Simulation summary

formula & symmetry & case & theory & remark & result \\
\hline
amorphous In-Ga-Zn oxide (In:Ga:Zn = 5:1:3) & - & 40 In atoms, defect-free, quenched sample 6 & r²SCAN with semicore states & such values missed their lab check, which had only other elements; a learned potential made the glass & mean absolute ¹¹⁵In NQCC (C_Q) over all In nuclei 213 MHz; site-averaged magnitude of the ¹¹⁵In NMR quadrupolar coupling C_Q (20 sites with 5 O in the first coordination shell) 234 MHz; site-averaged magnitude of the ¹¹⁵In NMR quadrupolar coupling C_Q (20 sites with 6 O in the first coordination shell) 191 MHz \\
amorphous In-Ga-Zn-O (In:Ga:Zn = 1:2:1) & - & Ga atom (bonded to 4 O; to 5 O without the defect; 2.50 Å from the defect) at an O vacancy holding two H (charge +2; as one H on metal and a hydroxyl; the missing O was bonded to 2 In, 1 Ga and 1 Zn; nearest metals Zn at 2.0 Å, In at 2.2 Å, In at 2.3 Å, Ga at 2.5 Å and In at 3.4 Å) & r²SCAN & not checked against measurements; a learned potential made the glass; without the cell's charged background, about 0.2 eV higher per unit of positive charge; with the core hole its sign may differ & Ga 1s BE shift (initial state only) vs. mean Ga BE of the defect-free film 0.00 eV; change in the atom's initial-state Ga 1s binding energy on introducing the defect 0.18 eV \\
2H-aluminum nitride & - & yttrium–nitrogen complex (Y$_\text{Al}$–N$_\text{i}$), charge +1, spin 1, about C1 symmetry, nucleus: N with 4 Al at 1.84 to 1.91 Å, 2.89 Å from the atom with the most spin & PBEsol on HSE06 geometries & - & ¹⁴N isotropic hyperfine coupling constant 2.59 MHz; nitrogen-14 anisotropic hyperfine parameter (A∥ − a)/2 0.97 MHz; ¹⁴N nuclear quadrupole coupling constant 0.34 MHz; net spin within the atom's Voronoi cell 0.034 electrons \\
aqueous-phase rupture of the Si–O linkage in Si(OSiH$_{3}$)(OH)F-OSiH$_{3}$, a cluster mimicking SiO$_{2}$, by OH⁻ in the presence of N(CH$_{3}$)$_{4}$⁺ & - & 3 extra explicit H2O, [preassociated etchant] = 1 M, associative mechanism & B3LYP-D4/C-PCM & this method missed its lab check & Gibbs free energy rise ΔG (25 °C, between the two barrier-defining points of ωB97M-V) 73.7 kJ/mol \\
a Si vacancy near the interface of SiO2 on relaxed Si0.75Ge0.25(001) & - & 3.8 Å into the Si0.75Ge0.25 from interface 1, at a site bonded to 1 Ge + 3 Si & HSE & one site in one model; one charge is only metastable; includes a wider rearrangement of the stack; the defect moves or rebonds away from this site; not converged with the cell's size; this method missed its lab check; includes rebonding & vertical charge transition level above the Si$_{0.75}$Ge$_{0.25}$ VBM (charge -1 → 0) 0.75 eV; lattice relaxation energy following the vertical -1 → 0 transition 0.50 eV; total mass-weighted displacement, 0/-1 18.6 amu^½ Å \\
N on O's site with added H near the interface of amorphous HfO2 on amorphous In2O3 & - & 5.5 Å into the amorphous In2O3 from interface 1 & HSE & one site in one model; includes a wider rearrangement of the stack; an unsure charge correction; the passivant doesn't stay bonded at the defect; not checked against measurements & energy of reaction for passivation, atoms referenced to H$_{2}$ molecules, Fermi energy at midgap of a-In$_{2}$O$_{3}$ (negative = exothermic) -2.71 eV \\
diamond(100)-(2×1), with one H on each dimer atom, after replacing 1.0 H per nm² by Cl & - & surface unit cell of 1.01 nm² & r²SCAN+rVV10 & this method missed its lab check on level shifts & vacuum potential energy step change from the unmodified surface, relative to the deep-slab potential 0.41 eV \\
aluminum (Al) & Fm$\bar{3}$m & cobalt diffusion by exchange with a vacancy, occupying the Al lattice site, associated with a missing Al atom & r²SCAN & this method missed its lab check on differences between solutes & intrinsic diffusion activation energy (equilibrium vacancies) 2.07 eV; Q at fixed vacancy concentration 1.34 eV \\
rutile titanium dioxide & P4$_{2}$/mnm & rhenium dopant on a titanium site (ReTi), charge 0, spin 3/2, about D2h symmetry & r²SCAN on HSE06 geometries & - & total net spin on oxygen atoms 0.57 electrons; total net spin on rhenium atoms 2.00 electrons; total net spin on titanium atoms 0.42 electrons \\
substitutional tin on an zirconium site in a-ZrB$_{2}$ & - & avg. over sites & r²SCAN & not checked against measurements; a learned potential made the glass; some hops end in hardly any well; some hops differ from the host atom's; sites were chosen for an easy hop of the host's atom & vacancy-mechanism activation energy referenced to Zr self-diffusion, ΔE$_{m}$ − E$_{b}$ with E$_{b}$ positive for attraction -1.03 eV \\
bare β-Ga2O3(010) & - & surface Ga atom (bonded to 3 O, and to O of the adsorbate; 0.4 Å below the adsorbate-free surface's top heavy atom) beside intact adsorbed HCOOH, coverage 0.73 per nm² & r²SCAN ΔSCF on r²SCAN+rVV10 geometries & its lab check passed, but had no case like this; the surface is metastable, as it has a lower form; at best metastable, as a reacted form is lower; a bond of the surface opens & ΔE$_{B}$(Ga 2p3/2) relative to the substrate line 0.25 eV; Ga 2p3/2 CLS in the initial-state approximation, relative to the substrate peak 0.22 eV; screening component of the substrate-referenced gallium 2p3/2 binding-energy shift 0.03 eV \\
2H-WS2 & P63/mmc & Ti on W's site, net spin 0 μB at charge 0 and 1 μB at charge -1 & DD-r²SCAN & such values missed their lab check & free-to-bound emission linewidth at 0 K (electron capture in charge state 0) 0.02 eV; PL FWHM (0 K, hole capture, initial charge -1) 0.02 eV \\
amorphous In-Ga-Zn-O (In:Ga:Zn = 1:1:4) & - & Zn atom (bonded to 4 O; 2.04 Å from the defect) at an O vacancy (charge +2; the missing O was bonded to 4 Zn; nearest metals Zn at 1.9 Å, Zn at 2.0 Å, Zn at 2.2 Å, Zn at 2.5 Å and Zn at 3.4 Å) & HSE06 on r²SCAN geometries & such values missed their lab check; a learned potential made the glass; includes a lasting rearrangement of the glass & nuclear quadrupole coupling constant C_Q of ⁶⁷Zn 29.7 MHz \\
carbon on the aluminum site near the interface of a-Al$_{2}$O$_{3}$ on a-InGa$_{3}$Zn$_{2}$O$_{8}$ & - & distance to interface 1 = 0.6 Å, in a-InGa$_{3}$Zn$_{2}$O$_{8}$, O coordination number 5 & r²SCAN & one site in one model; shallow levels aren't counted & lowest-formation-energy charge state across the whole amorphous InGa$_{3}$Zn$_{2}$O$_{8}$ band gap 1 e \\
unmodified TiN (100) surface & - & ordered monolayer of the carboxylic acid C19H38O2 (R-COOH → RCOO* + ½ H2, R = octadecyl), Γ = 3.74 molecules nm⁻², 1/cell & rev-vdW-DF2 & this kind of calculation missed its lab check & film thickness from the topmost atom of the uncoated substrate to the topmost atom of the monolayer, ignoring hydrogen 18.0 Å \\
Mn-segregated Ir(111)/wz-AlN(000$\bar{1}$) coincidence interface, N-terminated & - & Γ = 1/0.77 atoms/nm², 4:3 interface supercell, twisted by 30°, AlN lattice strained 1% and 1% & GGA-PBEsol & the same calculation in r2SCAN missed its lab check; an idealized interface, with no sites tried inside the AlN; the fracture surfaces are metastable; includes a transfer of charge that parted faces wouldn't have & solute-induced change in the work of separation per solute atom in the Rice-Wang model, solute on the AlN side after fracture (negative = embrittling) -1.16 eV \\